Calculations on a single In adatom on the Ru(10-10) surface with transition-state theory on r²SCAN+rVV10 with PBEsol's prefactor (remark: this method missed its lab check on barriers; the slab's magnetism may be an artefact) yield a rate per path of hopping in the second easiest direction (25 °C) of 0.012 s⁻¹, a rate per path of hopping in the second easiest direction (100 °C) of 8.7 s⁻¹, a rate per path of hopping in the second easiest direction (250 °C) of 16000 s⁻¹ and a rate per path of hopping in the second easiest direction (400 °C) of 1e+06 s⁻¹.